Mn2NbV3O12 [C2/m]; r2SCAN+U; electron effective mass along [010] 1.4 m_e; electron eff. mass (2° off the (100) normal) 2.9 m_e; m$_{e}$* (2° from [001]) 9.5 m_e
VO(SeO3) [P21/c]; r2SCAN+U; elastic modulus c$_{46}$ -17.7 GPa
MgCoRuGe [F$\bar{4}$3m]; DFT-r2SCAN; germanium 4p occupation number per atom 3.1; normalized first moment of the occupied Ge 4p projected density of states about E$_{F}$ -4.29 eV
NaLiGaI$_{3}$ [P2$_{1}$/m]; r2SCAN+rVV10; calculated min. direct gap (incl. SOC) 3.07 eV